DFT results

Cd, (111) surface slab, ≈13 Å thick, Cd → Ge substitution at the outermost Cd sites / rSCAN (remark: doubtful) / density of electronic states g(E) within roughly 0.2 eV on either side of the Fermi level 0.346 states/eV per atom
FeB-type TiSi (001) (space group Pnma), t_film = 10.0 Å / PBE / density of electronic states g(E) within roughly 0.2 eV on either side of the Fermi level 0.874 states/eV per atom
ZrN (10-10) (space group P63/mmc), t_film = 11.0 Å / r2SCAN / density of electronic states g(E) within roughly 0.2 eV on either side of the Fermi level 0.377 states/eV per atom
WRh3 (0001) (space group P63/mmc), t_film = 10.8 Å / BLYP / density of electronic states g(E) within roughly 0.2 eV on either side of the Fermi level 1.055 states/eV per atom
Cu, (001) surface slab, ≈7 Å thick, Cu → Sn substitution at the outermost Cu sites / WC / density of electronic states g(E) within roughly 0.2 eV on either side of the Fermi level 0.287 states/eV per atom
HfTiN (010) (space group Cmmm), t_film = 3.7 Å / r2SCAN+rVV10 / density of electronic states g(E) within roughly 0.2 eV on either side of the Fermi level 0.972 states/eV per atom
TiMoN (space group I41md), (110) surface, 7.4 Å film / PBE / density of electronic states g(E) within roughly 0.2 eV on either side of the Fermi level 0.826 states/eV per atom
PtAl (space group P4/mmm) / PBEsol / density of electronic states g(E) within roughly 0.2 eV on either side of the Fermi level 0.328 states/eV per atom / Fermi velocity averaged over the Fermi surface 9.360 10⁵ m/s
SrCaPt2Cd (space group Imm2), (010) surface, 5.8 Å film / PBEsol / density of electronic states g(E) within roughly 0.2 eV on either side of the Fermi level 0.376 states/eV per atom
WSiC2 (space group R3m) / rev-vdW-DF2 / density of electronic states g(E) within roughly 0.2 eV on either side of the Fermi level 0.391 states/eV per atom / Fermi velocity averaged over the Fermi surface 3.453 10⁵ m/s
VSnSe4 (space group P2/m), 2D slab, layer count 2 / PBE+D3(BJ) / density of electronic states g(E) within roughly 0.2 eV on either side of the Fermi level 0.477 states/eV per atom / spin polarization P close to the Fermi level 57.42 %
ordered Hf0.5Zr0.5 (10-10) (space group R-3m), t_film = 6.4 Å / PBEsol / density of electronic states g(E) within roughly 0.2 eV on either side of the Fermi level 1.358 states/eV per atom
Hf2Mo2CN (space group Cmmm) / PBE / density of electronic states g(E) within roughly 0.2 eV on either side of the Fermi level 0.595 states/eV per atom
CrB4 (space group Immm), (110) surface, 9.6 Å film / BLYP (remark: doubtful) / density of electronic states g(E) within roughly 0.2 eV on either side of the Fermi level 0.328 states/eV per atom
AlAs, (11-20) surface slab, ≈9 Å thick, As → N substitution at the outermost As sites / PBE / density of electronic states g(E) within roughly 0.2 eV on either side of the Fermi level 0.518 states/eV per atom
In (space group Im-3m), (111) surface, 7.7 Å film / r2SCAN (remark: doubtful) / density of electronic states g(E) within roughly 0.2 eV on either side of the Fermi level 0.396 states/eV per atom